Calculated properties

Within HSE06 hybrid DFT, a neutral Mo vacancy (next to 3 Se and 3 Te) in a sheet of ZrMo2Se4Te2 (27-atom cell, from the pure elements) (remark: doubtful: it includes the strain energy of another functional's geometry) is found to have a formation enthalpy of 3.47 eV.
Within r2SCAN+SOC, a neutral vacant Ir site (next to 12 Ir) in cubic Ir7Zn [Fm-3m, #225] (32-atom host supercell) is found to have a density of states N(E) averaged over approximately E_F ± 0.4 eV of 0.839 states/eV per atom.
Within r2SCAN meta-GGA, the (010) surface plane of monoclinic AlCu [P2_1/m, #11] (11.9 Å slab) is found to have an E_vac − E_F of 4.72 eV.
Within DFT (PBEsol), a film, in (110) orientation, of Y2NiZn (thickness ~10 Å, Sc replacing the outermost Y atoms) is found to have a density of states N(E) averaged over approximately E_F ± 0.2 eV of 0.834 states/eV per atom.
monoclinic Sr3Al2Ge4 [C2/m, #12] was studied in DFT (PBEsol), where its formation enthalpy equals -0.54 eV atom⁻¹.
The (100) surface plane of orthorhombic ordered CdS0.5Se0.5 [Pmmn, #59] (3.9 Å slab) was studied in r2SCAN meta-GGA, where its E_vac − E_CBM equals 4.17 eV.
Substitutional Na on the Hf site (13-fold site) in tetragonal Hf3Te2 [I4/mmm, #139] (on 1 of 15 sublattice sites) was studied in r2SCAN+D3(BJ), where its lattice parameter along the a axis equals 3.718 Å, its lattice constant c equals 18.16 Å, its average of the 13 shortest interatomic distances from the doping site equals 3.347 Å and its atomic volume change ΔΩ/Ω_0 equals 1.865 %.
Within r2SCAN+rVV10, the (10-11) surface plane of rhombohedral Nb7Ir6 [R-3m, #166] (13.4 Å slab) is found to have a γ_surf of 3.16 J m⁻².